Simulation summary

Calculations on Si–N bond cleavage in Si(CH3)2(NH2)-NHSiH3 (a cluster model of SiCN) by H3PO4 in aqueous solution (3 additional explicit water molecules, 1 M etchant, associative mechanism) with LC-ωPBE-D3(BJ)/SMD//B3LYP-D4 (remark: this method missed its lab check) yield a free energy of the product complex with respect to the isolated reactants at 25 °C of -49.0 kJ/mol.

With r2SCAN meta-GGA, we obtain for the Σ7 (321)[-111] symmetric tilt grain boundary in bcc Ta (remark: not checked against measurements) a work of separation (W_sep) of 4.46 J m⁻².

Calculations on wz-AlN:Mg,Ta with 16.7% Mg and 8.33% Ta as percentages of all cation sites ((0001) thin film under -3% biaxial strain, one quasirandom Al36Mg8Ta4N48 supercell) with r2SCAN meta-GGA (remark: not checked against measurements) yield an ε⊥^S (static, E ⊥ c) of 8.16 and a static dielectric constant along c at fixed strain of 9.60.

With ωB97M-V/SMD//B3LYP-D4, we obtain for the aqueous cleavage of the Ge-S bond of Ge(OH)3-SGeH3 (a cluster model of sulfur-passivated germanium) by HF (3 further explicit waters, etchant at 1 mol/L, associative path) (remark: this method missed its lab check; the change with temperature is unreliable; a lower path may exist) a Gibbs free energy barrier at 80 °C (largest rise from the reactants or any preceding minimum) of 88.7 kJ/mol and a log10 of the per-bond transition state theory rate in s⁻¹ at 80 °C in 1 M etchant of -0.3.

Calculations on an unsupported (0001) film with a thickness of 0.72 nm, made of hexagonal tantalum nitride [#187] (thickness 5 atomic layers, two Ta-terminated surfaces, plus an ordered top-side O adlayer, areal density 6.7 at./nm²) with PBEsol on rescaled r2SCAN geometries (remark: not checked against measurements) yield an E_ads per O atom (vs. ½ O2, negative = exothermic, ZPE excluded) of -5.54 eV.

With rev-vdW-DF2//r2SCAN+rVV10, we obtain for the reaction Ru(EtCp)2 → Ru(EtCp)* + EtCp* (Ru(EtCp)2 = bis(ethylcyclopentadienyl)ruthenium) on bare W(110) (1.13 nm² cell) (remark: not checked against measurements) a reaction energy before product desorption, relative to the separated reactants of -3.70 eV.

Calculations on an O atom (bonded to 1 In, 1 Ga and 1 Zn; 3.78 Å from the defect) at an O vacancy (charge 0; the missing O was bonded to 2 In and 1 Zn; nearest metals In at 1.6 Å, In at 2.3 Å, Ga at 2.8 Å, Zn at 2.9 Å and Ga at 3.4 Å) in amorphous In-Ga-Zn oxide (In:Ga:Zn = 3:2:1) with LAK on r2SCAN geometries (remark: such values missed their lab check; a learned potential made the glass) yield a ¹⁷O NMR quadrupolar coupling parameter C_Q of -3.22 MHz.

Calculations on the conversion of H2O* + O* into 2 OH* on the Cu(111) slab with harmonic transition-state theory on rev-vdW-DF2 (remark: this method missed its lab check on barriers; a lower minimum lies just before the saddle) yield a log10 of the forward rate coefficient in s⁻¹ per surface site at 200 °C, for unit coverages of the reactants of 13.0, a log10 of the forward rate coefficient in s⁻¹ per surface site at 300 °C, for unit coverages of the reactants of 12.9 and a log10 of the forward rate coefficient in s⁻¹ per surface site at 400 °C, for unit coverages of the reactants of 12.6.

With transition-state theory on optB88-vdW//r2SCAN+rVV10, we obtain for the reaction Hf(NEtMe)4 → C12H31HfN4* + H* (by C-H scission; Hf(NEtMe)4 = tetrakis(ethylmethylamido)hafnium) at a full inhibitor layer of acetic acid (bound by AcOH → C2H3O2* + ½ H2; 7.6 per nm²) on bare Ru(0001) (1.57 nm² cell, gas at 10 Pa) (remark: not checked against measurements; from a constrained structure, not a true saddle; the final products' energy is unknown; the inhibitors move aside, over an unknown barrier; with estimated vibrations) a base-10 logarithm of the per-site net rate in s⁻¹ at 150 °C, assuming no competing reactions of -42.6, a base-10 logarithm of the per-site net rate in s⁻¹ at 250 °C, assuming no competing reactions of -35.8 and a base-10 logarithm of the per-site net rate in s⁻¹ at 350 °C, assuming no competing reactions of -31.1.

With r2SCAN+rVV10, we obtain for the etch step *IrBr + *Br → IrBr2(g) (the Ir is an adatom, and takes Br from the terrace) on Ir(111) with 3.9 Br per nm² on its terrace (1.02 nm² cell) (remark: not checked against measurements; the open-shell product is less sure) a ΔEr for forming the separated products of 4.61 eV and a desorption energy of the gaseous reaction product of 4.71 eV.

With LAK on r2SCAN geometries, we obtain for an O atom (bonded to 1 In and 2 Ga; 3.92 Å from the defect) at interstitial H (charge -1; as a hydroxyl; nearest metals Ga at 2.3 Å, In at 2.5 Å, In at 2.8 Å, In at 3.1 Å and In at 3.4 Å) in amorphous In-Ga oxide (In:Ga = 1:1) (remark: such values missed their lab check; a learned potential made the glass; metals trap two of the electrons, and in HSE06 such forms are almost never as stable as charge +1; includes a lasting rearrangement of the glass) a ¹⁷O NMR quadrupolar coupling parameter C_Q of 5.92 MHz.

With DFT (PBEsol), we obtain for GaN (wurtzite), Dy content 8.33% of cation sites (single-domain, fully relaxed Ga44Dy4N48 supercell, one special quasi-random structure) (remark: not checked against measurements) a piezoelectric tensor component e33 of 1.04 C/m², a piezoelectric tensor component e31 of -0.49 C/m², a piezoelectric tensor component e15 of -0.29 C/m² and an effective e31 of a clamped film of -0.83 C/m².

With scalar-relativistic MP2, we obtain for a pair of neutral Ru and Sb atoms in vacuum (lowest-energy state found, classical scattering from the repulsive branch, as a function of c.m. collision energy) (remark: not checked against measurements) a cross section for momentum transfer at an energy of 100 eV of 5.31 Å².

Calculations on the reaction Mo(CO)3* → Mo(CO)2* + CO* on Mo(110) with rev-vdW-DF2 (remark: this method puts whole depositions too far uphill) yield a reaction energy at infinite separation of the adsorbed species of 0.35 eV.

With r2SCAN meta-GGA, we obtain for an O atom (bonded to 3 In; to 3 In and 1 Ga without the defect; 2.53 Å from the defect) at an O vacancy (charge +2; the missing O was bonded to 2 In and 2 Zn; nearest metals Zn at 2.1 Å, In at 2.3 Å, In at 2.4 Å, Zn at 2.6 Å and Ga at 3.2 Å) in amorphous-phase InGaZnO4 (remark: such values missed their lab check; a learned potential made the glass) a ¹⁷O NMR quadrupolar coupling parameter C_Q of 4.16 MHz and a η (EFG) of 0.67.

With r2SCAN meta-GGA, we obtain for yttrium and tantalum co-doped HfO2, monoclinic P21/c polymorph, 3.12% and 3.12% of cation sites respectively (cell and ions relaxed to zero stress, single Hf30YTaO64 SQS cell) (remark: not checked against measurements) a minimum pseudocubic lattice parameter of 5.119 Å, an intermediate edge length of the pseudocubic cell of 5.186 Å and a largest pseudocubic lattice parameter of 5.298 Å.

Calculations on the electron-attachment-induced cleavage of vapor-phase HfCl(OH) into neutral Hf(OH) and the atomic chlorine anion with r2SCAN-D4//ωB97X-D3(BJ) (remark: not checked against measurements; the spin-orbit correction may lower a closed shell slightly too much) yield a 0 K thermochemical threshold energy of 1.70 eV.

With PBEsol on HSE06 geometries, we obtain for a pair made of a Si vacancy defect and a C-on-Si antisite defect (Vac_{Si}–C_{Si}) in 4H-silicon carbide (4H polytype, charge -1, spin 3/2, on the hexagonal site of Si and the quasi-cubic site of Si, about Cs symmetry, nucleus: C with 3 Si at 1.83 Å, 3.63 Å from the atom with the most spin) an A_iso(¹³C) of 37.8 MHz, a ¹³C anisotropic hyperfine parameter b (A∥ = a + 2b) of 13.9 MHz and a Voronoi spin population of the atom of 0.491 electrons.

With HSE06 hybrid DFT, we obtain for A15 V3As [Pm-3n] (r2SCAN structure) (remark: this method found a gap on its coarse mesh, which may be false) an average Fermi velocity of 3.32 ×10⁵ m/s.

Calculations on the etch step (*O)2(*SiF)SiF + F(g) → (*O)(*SiF)SiF2 + *O• (F• breaking the Si-O back bond, from the Si side; O inserted in two of its back bonds) on Si(100)-(2×1), with one F on each dimer atom (1.18 nm² cell) with r2SCAN+rVV10 (remark: this method missed its lab check on barriers; a barrierless path may exist; its electronic state is in doubt; other bonds change too; semilocal DFT tends to lower or remove radicals' barriers; the saddle covers only a later part of the step; the saddle covers only part of the step) yield a reverse activation energy of 1.40 eV.

With r2SCAN+rVV10, we obtain for Pbcn-phase HfO2 with Y substituting 6.25% of the cations, compensated by O vacancies at 1.56% of O sites (cell and ions relaxed to zero stress, single Hf30Y2O63 SQS cell) a minimum pseudocubic lattice parameter of 4.957 Å, an intermediate edge length of the pseudocubic cell of 5.201 Å and a largest pseudocubic lattice parameter of 5.650 Å.

Calculations on the etch step (*O)2Si(OH)2 + H2O(g) → (*O)Si(OH)3 + *OH (H2O breaking the Si-O back bond, with a neighbouring group of the surface as the proton's relay; once the site has reacted with 1 H2O) on amorphous SiO2 surface bearing 4.1 OH per square nanometer (at the silicon atom originally bound to oxygen at 1.61, 1.63, 1.63 and 1.63 Å, with the 1.63 Å bond being cleaved, 1.45 nm² slab model) with rev-vdW-DF2//r2SCAN+rVV10 (remark: not checked against measurements; one patch of a glass that a learned potential made; one site of one small amorphous model; the surface is metastable, as it has a lower form) yield a pre-reaction adsorption energy (negative = favorable) of -0.72 eV and a ΔE (separated reactants → product) of -0.31 eV.

With binary-encounter-Bethe (BEB) theory on Hartree-Fock orbitals with an ωB97M-V threshold, we obtain for gaseous GeMe3(OH) (name: hydroxytrimethylgermane) (remark: not checked against measurements) a total cross section for ionization by electron impact at 10 eV of 0.00805 Å², a total cross section for ionization by electron impact at 12 eV of 0.340 Å², a total cross section for ionization by electron impact at 15 eV of 1.24 Å², a total cross section for ionization by electron impact at 20 eV of 4.34 Å², a total cross section for ionization by electron impact at 30 eV of 8.90 Å² and a total cross section for ionization by electron impact at 50 eV of 12.7 Å².

With scalar-relativistic Hartree-Fock, we obtain for a pair of neutral H and Mn atoms in vacuum (lowest-energy electronic solution found, head-on encounter, energy as ECM) (remark: not checked against measurements) an internuclear separation at closest approach for E = 1 eV of 1.243 Å, an internuclear separation at closest approach for E = 3 eV of 1.128 Å, an internuclear separation at closest approach for E = 10 eV of 0.886 Å, an internuclear separation at closest approach for E = 30 eV of 0.644 Å, an internuclear separation at closest approach for E = 100 eV of 0.4342 Å and an internuclear separation at closest approach for E = 300 eV of 0.2835 Å.

With HSE06 ΔSCF on r2SCAN geometries, we obtain for an In atom (neighbours O at 2.13, 2.16, 2.19, 2.22 and 2.24 Å; H at 1.94 Å; nearest metal In at 3.18 Å; 1.94 Å from the defect) at an O vacancy holding two H (charge 0; as two H on metals; the missing O was bonded to 3 In and 1 Zn; nearest metals In at 2.1 Å, In at 2.2 Å, Zn at 2.3 Å, In at 3.1 Å and In at 3.2 Å) in amorphous In-Ga-Zn-O (In:Ga:Zn = 10:1:1) (remark: not checked against measurements; a learned potential made the glass) a ΔEB(In 3d) with respect to the pristine-film In average of -0.23 eV.

Calculations on B incorporated on the Si sublattice (B_{Si}) in orthorhombic disilicon dinitride oxide [#36] (ground-state configuration in each charge state) with DD-r2SCAN (remark: not checked against measurements) yield a (0/-) thermodynamic transition level above the valence band edge of 2.01 eV, a pressure coefficient of the (0/-1) transition level relative to the valence band maximum of 12 meV/GPa and a pressure coefficient of the depth of the (0/-1) charge transition level below the conduction band edge of 51 meV/GPa.

Calculations on low-density a-SiO2 with one extra Na atom (Fermi level at the middle of the band gap) with HSE06 on r2SCAN geometries (remark: not checked against measurements; the glass is a bond-switching model) yield an energetically favoured charge state of 1 e.

Calculations on Cu on Hf's site in monoclinic HfO2 [P21/c] (charge 0, spin 1/2, about C1 symmetry, nucleus: O with 2 Hf at 2.06 to 2.09 Å and 1 O at 2.35 Å, with the most spin) with HSE06 hybrid DFT (remark: a lower, rearranged state exists) yield an integrated p spin density inside the atomic PAW sphere of 0.633 electrons.

With r2SCAN meta-GGA, we obtain for the fcc Cu(111) / Mo-terminated W5Si3-type Mo5Si3(110) junction (stacking listed from the bottom, 12:2 coincidence supercell, up to 1.9% strain, close-packed rows aligned) (remark: an idealized interface) a Q_Bader/A of the lower Cu of -2.9 e/nm² and a net charge per unit area of the upper Mo5Si3 from Bader analysis of 2.9 e/nm².

Calculations on the gas-phase dissociative ionization e⁻ + MgCl(NHtBu) → Mg(NHtBu)⁺ (rearranged) + Cl + 2 e⁻ with B2GP-PLYP-D3(BJ)//ωB97X-D3(BJ) (remark: not checked against measurements) yield a 0 K thermochemical threshold energy of 11.44 eV.

With PBE0-D3(BJ), we obtain for the gas-phase reaction TaEtCl4 → TaCl4 + Et a Ta-C internuclear distance to the outgoing ligand in the undissociated reactant of 2.138 Å, a total Wiberg-Mayer bond index to the leaving ligand of 0.91, a relaxed force constant of the dissociating bond of 200 N/m, a Q_Bader(L), L = leaving ligand, reactant geometry of -0.31 e and a De to unrelaxed fragments of 316 kJ/mol.

Calculations on the reaction O-H* + Ru(EtCp)(dmpd) → O-Ru(EtCp)* + Hdmpd (Ru(EtCp)(dmpd) = (2,4-dimethylpentadienyl)(ethylcyclopentadienyl)ruthenium) on β-Si3N4(0001) with 6.0 × 10¹⁴ cm⁻² OH and 6.0 × 10¹⁴ cm⁻² NH (1.50 nm² surface unit cell) with optB88-vdW//r2SCAN+rVV10 (remark: r2SCAN+rVV10 missed its lab check on barriers; the slab has a lower form) yield a barrier height measured from the adsorbed state of 0.97 eV and a TS energy relative to separated reactants of -0.17 eV.